When Ga-site Ge in free-standing GaTe single layer is calculated with hybrid DFT (HSE06) (remark: such values missed their lab check), the (+/0) CTL above the VBM is 1.33 eV, the (+/0) CTL below the CBM is 0.84 eV, the (+1/0) charge transition level relative to the vacuum level is -4.40 eV, the (0/-) CTL above the VBM is 1.79 eV, the (0/-) CTL below the CBM is 0.38 eV and the (0/-1) charge transition level relative to the vacuum level is -3.94 eV.

We ran DD-r²SCAN on substitutional P on the Ge site neighboring a Si vacancy defect in zinc-blende Si0.5Ge0.5 (space group F-43m) (chemically ordered alloy, most stable configuration at every charge state) (remark: not checked against measurements) and found that its (+/0) CTL above the VBM is 0.09 eV, its pressure dependence of the (+1/0) level above E_V, d(E_T − E_V)/dP is -21 meV/GPa and its ∂(E_CBM − ε(+1/0))/∂P is 4 meV/GPa.

We ran hybrid DFT (HSE06) on an in-plane Se divacancy in free-standing puckered monolayer SnSe (remark: one charge is never the lowest in HSE06 (negative U); an unsure charge correction; such values missed their lab check) and found that its (-/2-) CTL above the VBM is 1.10 eV, its (-/2-) CTL below the CBM is 0.50 eV and its (-1/-2) charge transition level relative to the vacuum level is -3.67 eV.

We ran r²SCAN with HSE06 band edges on substitutional Sb on the Si site in alpha-Si3N4 (Wyckoff 6c, CN = 4 (N), d_avg = 1.74 Å) (remark: the host's gap may be too narrow; this method missed its lab check) and found that its (+/-) CTL above the VBM is 3.14 eV and its (+/-) CTL below the CBM is 2.99 eV.